Computed values

DFT (LDA) predicts that ordered Ga0.5Al0.5As0.5Sb0.5 (Pmm2) ((001)-plane biaxial strain: -2.4%, cell clamped out of plane) has a total energy per atom referenced to zero strain of 14.46 meV atom⁻¹ and an average in-plane normal stress (+ tensile, − compressive) of -3.947 GPa. rev-vdW-DF2 predicts that Hf2SnS4TeSe (Cm) (sheared by +2.25% between the [100] and [010] axes) (remark: doubtful) has a total energy per atom referenced to zero strain of 0.427 meV atom⁻¹. AM05 gives Pb2CdSnSe4 (R3m) (+1.6% axial strain in the [0001] direction) a total energy per atom referenced to zero strain of 1.024 meV atom⁻¹ and a tension-positive uniaxial stress of 0.787 GPa. PET-OMat-S+D3(BJ) (machine-learned potential) gives C (Fd-3m) (+1.5% biaxial strain in the (110) plane) a total energy per atom referenced to zero strain of 9.273 meV atom⁻¹ and an average in-plane normal stress (+ tensile, − compressive) of 17.09 GPa. PET-OMat-S (machine-learned potential) gives hexagonal perovskite Ba5Ta4O15 (uniaxial strain ∥ [1-100]: +1.6%, transverse dimensions constant) a total energy per atom referenced to zero strain of 2.555 meV atom⁻¹ and a tension-positive uniaxial stress of 3.330 GPa. PET-MAD-S 1.6 (machine-learned potential) predicts that L12 TiRh3 (-1.5% axial strain in the [111] direction) has a total energy per atom referenced to zero strain of 4.050 meV atom⁻¹ and a tension-positive uniaxial stress of -6.211 GPa. PET-MAD-S 1.6 (machine-learned potential) predicts that CsIF6 (cesium hexafluoroiodate(V)) (R-3) ((10-10) biaxial strain, ε = -2%) has a total energy per atom referenced to zero strain of 1.653 meV atom⁻¹ and an average in-plane normal stress (+ tensile, − compressive) of -0.747 GPa. DFT-r2SCAN predicts that YSc2AlN4 (R-3m) ((10-10) biaxial strain, ε = -0.8%) has a total energy per atom referenced to zero strain of 1.981 meV atom⁻¹ and an average in-plane normal stress (+ tensile, − compressive) of -3.537 GPa. DFT-PBEsol gives ordered Cd0.2Hg0.4Zn0.4Se (I-4m2) ((001) biaxial strain, ε = +1%) a total energy per atom referenced to zero strain of 0.824 meV atom⁻¹ and an average in-plane normal stress (+ tensile, − compressive) of 0.505 GPa. vdW-DF3-opt1 predicts that HgMoO4 (mercury(II) molybdate) (C2/c) ((100) biaxial strain, ε = -2.4%) has a total energy per atom referenced to zero strain of 4.978 meV atom⁻¹ and an average in-plane normal stress (+ tensile, − compressive) of -2.366 GPa. DFT-PBEsol gives L12 TiCo3 (Pm-3m) (-1.2% biaxial strain in the (111) plane) (remark: doubtful: the cells may be in different spin or electronic states, so their differences needn't come from the stated change) a total energy per atom referenced to zero strain of -2.787 meV atom⁻¹ and an average in-plane normal stress (+ tensile, − compressive) of -3.398 GPa. DFT-PBEsol predicts that ordered Cd0.8Mg0.2S0.8Se0.2 (R3m) ((11-20) biaxial strain, ε = +1.6%) has a total energy per atom referenced to zero strain of 3.479 meV atom⁻¹ and an average in-plane normal stress (+ tensile, − compressive) of 1.404 GPa.